Calculations on a surface O atom (bonded to Zn and Ga, and to Ga of the adsorbate; 0.6 Å below the adsorbate-free surface's top heavy atom) beside the adsorbed product of the step O-GaEt2* + H2O → O-GaEt(OH)* + C2H6 (earlier: GaEt3 binds at O-H and loses Et as C2H6) on a-InGaZnO4 (6.9 OH/nm²) (adsorption density 0.86 nm⁻²) with r2SCAN+rVV10 (remark: one small patch, and a learned potential made the glass; the surface is metastable, as it has a lower form; the product may have lower forms) yield an O-Zn bond distance of 1.88 angstrom, an O-Ga bond distance of 1.96 angstrom and a bond length between surface O and adsorbate Ga of 1.84 angstrom.